First-principles data

## am-Ta2O5 with a surface OH concentration of 4.7 per nm², C atom (in C6H17HfN2O; bonded to 3 H and N; one of 2 alike) of the adsorbed product of the step O-Hf(NEtMe)3* + H2O → O-Hf(NEtMe)2(OH)* + HNEtMe (earlier: Hf(NEtMe)4 binds at O-H and loses NEtMe as HNEtMe), adsorbate coverage of 0.79 per nm²
PBEsol ΔSCF on r2SCAN+rVV10 geometries results
remark: its lab check passed, but had no case like this; one small patch, and a learned potential made the glass; the surface is metastable, as it has a lower form; the product may have lower forms
core-level C 1s binding energy (from the vacuum level of the adsorbate-free surface, calibrated to one measured line): 290.02 eV

## pristine monoclinic ZrO2(-111), C atom (in C3H7O; bonded to 3 H and C; one of 2 alike) of reacted Ti(OiPr)4 (split into C9H21O3Ti (on O and Zr) and C3H7O (on Zr)), adsorbate coverage of 0.56 per nm²
PBEsol ΔSCF on r2SCAN+rVV10 geometries results
remark: its lab check passed, but had no case like this; other products may be lower
core-level C 1s binding energy (from the vacuum level of the adsorbate-free surface, calibrated to one measured line): 289.49 eV

## uncovered (110) face of tantalum, C atom (in C10H8Mg; bonded to 2 C and Mg, and to 3 Ta of the surface; one of 2 alike) of reacted MgCp2 (split into C10H8Mg (on Ta) and 2 × H (on Ta)), adsorbate coverage of 0.81 per nm²
RPBE ΔSCF on r2SCAN+rVV10 geometries results
remark: its lab check passed, but had no case like this; other products may be lower
core-level C 1s binding energy (from the Fermi level, calibrated to one measured line): 283.73 eV

## pristine (010) facet of Pnma NiSi (smallest lattice constant b), C atom (in C6H7; bonded to 3 H and C) of reacted Pt(MeCp)Me3 (split into C2H6Pt (on Ni and Si), C6H7 (on Ni and Si) and CH3 (on Si)), adsorbate coverage of 0.89 per nm²
PBEsol ΔSCF on r2SCAN+rVV10 geometries results
remark: its lab check passed, but had no case like this; the thin slab distorts; the surface is metastable, as it has a lower form; other products may be lower
core-level C 1s binding energy (from the Fermi level, calibrated to one measured line): 284.90 eV